DD-r2SCANH with spin-orbit coupling predicts that GaCdCuS$_3$ (Cm, #8) has a bandgap difference (lowest direct − fundamental, DD-r2SCANH) of 0.00 eV.

DD-r2SCANH with spin-orbit coupling gives Ga$_3$LaSrO$_7$ (Cmm2, #35) a bandgap difference (lowest direct − fundamental, DD-r2SCANH) of 0.00 eV.

DD-r2SCANH with spin-orbit coupling predicts that TaBa$_3$As$_3$O (Pnma, #62) has a bandgap difference (lowest direct − fundamental, DD-r2SCANH) of 0.03 eV.

DD-r2SCANH with spin-orbit coupling gives zircon-type LuVO4 (I41/amd) a bandgap difference (lowest direct − fundamental, DD-r2SCANH) of 0.00 eV.

DD-r2SCANH with spin-orbit coupling predicts that Tl$_2$GeS$_3$ (P-1, #2) has a bandgap difference (lowest direct − fundamental, DD-r2SCANH) of 0.21 eV.

DD-r2SCANH with spin-orbit coupling predicts that BeGeN$_2$ (Pna2$_1$, #33) has a bandgap difference (lowest direct − fundamental, DD-r2SCANH) of 0.00 eV.

DD-r2SCANH with spin-orbit coupling gives Bi$_7$Ca$_{12}$Ge$_{12}$SbO$_{48}$ (R-3, #148) a bandgap difference (lowest direct − fundamental, DD-r2SCANH) of 0.00 eV.

DD-r2SCANH with spin-orbit coupling predicts that InCuTe$_2$ (I-42d, #122) has a bandgap difference (lowest direct − fundamental, DD-r2SCANH) of 0.00 eV.

DD-r2SCANH gives ScHO (R-3m, #166) a bandgap difference (lowest direct − fundamental, DD-r2SCANH) of 0.77 eV.

DD-r2SCANH with spin-orbit coupling gives GeAs$_2$Se$_4$ (R-3m, #166) a bandgap difference (lowest direct − fundamental, DD-r2SCANH) of 0.03 eV.

DD-r2SCANH with spin-orbit coupling gives chalcopyrite SnZnP$_2$ (I-42d, #122) a bandgap difference (lowest direct − fundamental, DD-r2SCANH) of 0.00 eV.

DD-r2SCANH with spin-orbit coupling gives In(IO$_3$)$_2$(OH)·H$_2$O (P-1, #2) a bandgap difference (lowest direct − fundamental, DD-r2SCANH) of 0.21 eV.

DD-r2SCANH with spin-orbit coupling predicts that CdAl4As4S (R3m) has a bandgap difference (lowest direct − fundamental, DD-r2SCANH) of 0.14 eV.

DD-r2SCANH gives W$_2$DyLiO$_8$ (P2/c, #13) (remark: 4f levels left out) a bandgap difference (lowest direct − fundamental, DD-r2SCANH) of 0.12 eV.

DD-r2SCANH with spin-orbit coupling predicts that BaCuScS3 (Cmcm) has a bandgap difference (lowest direct − fundamental, DD-r2SCANH) of 0.20 eV.

DD-r2SCANH gives 10H-SiC (P3m1, #156) a bandgap difference (lowest direct − fundamental, DD-r2SCANH) of 1.22 eV.

DD-r2SCANH with spin-orbit coupling gives 3R-RhCuO$_2$ a bandgap difference (lowest direct − fundamental, DD-r2SCANH) of 0.64 eV.

DD-r2SCANH with spin-orbit coupling gives ilmenite-type TlSbO$_3$ a bandgap difference (lowest direct − fundamental, DD-r2SCANH) of 0.25 eV.

DD-r2SCANH predicts that thortveitite (Sc$_2$Si$_2$O$_7$) has a bandgap difference (lowest direct − fundamental, DD-r2SCANH) of 0.20 eV.

DD-r2SCANH with spin-orbit coupling predicts that InNb3O9 (Cc) has a bandgap difference (lowest direct − fundamental, DD-r2SCANH) of 0.00 eV.

DD-r2SCANH with spin-orbit coupling predicts that Sc$_2$ZnS$_4$ (Fd-3m, #227) has a bandgap difference (lowest direct − fundamental, DD-r2SCANH) of 0.00 eV.

DD-r2SCANH with spin-orbit coupling predicts that BaSb2O4 (C2/m) has a bandgap difference (lowest direct − fundamental, DD-r2SCANH) of 0.18 eV.

DD-r2SCANH with spin-orbit coupling gives Y$_2$Si$_3$O$_9$ (P6$_3$/mcm, #193) a bandgap difference (lowest direct − fundamental, DD-r2SCANH) of 0.19 eV.

DD-r2SCANH with spin-orbit coupling gives KLaSiC$_4$N$_8$ (P2$_1$2$_1$2, #18) a bandgap difference (lowest direct − fundamental, DD-r2SCANH) of 0.00 eV.

DD-r2SCANH with spin-orbit coupling gives AlLu$_3$O$_6$ (R-3, #148) a bandgap difference (lowest direct − fundamental, DD-r2SCANH) of 0.16 eV.

DD-r2SCANH predicts that monticellite (MgCaSiO$_4$) has a bandgap difference (lowest direct − fundamental, DD-r2SCANH) of 0.00 eV.

DD-r2SCANH with spin-orbit coupling gives AgCd2AlO4 (I-42m) a bandgap difference (lowest direct − fundamental, DD-r2SCANH) of 0.41 eV.

DD-r2SCANH with spin-orbit coupling gives Sc$_2$Ba$_2$O$_5$ (Pbam, #55) a bandgap difference (lowest direct − fundamental, DD-r2SCANH) of 0.15 eV.

DD-r2SCANH with spin-orbit coupling predicts that Zn$_2$MgSe$_3$ (Cc, #9) has a bandgap difference (lowest direct − fundamental, DD-r2SCANH) of 0.00 eV.

DD-r2SCANH with spin-orbit coupling gives Ba$_2$GeS$_4$ (P2$_1$/m, #11) a bandgap difference (lowest direct − fundamental, DD-r2SCANH) of 0.00 eV.

DD-r2SCANH with spin-orbit coupling predicts that BiAgKCl$_5$ (C2/c, #15) has a bandgap difference (lowest direct − fundamental, DD-r2SCANH) of 0.00 eV.

DD-r2SCANH with spin-orbit coupling predicts that Zn2TaN3 (Cmc21) has a bandgap difference (lowest direct − fundamental, DD-r2SCANH) of 0.07 eV.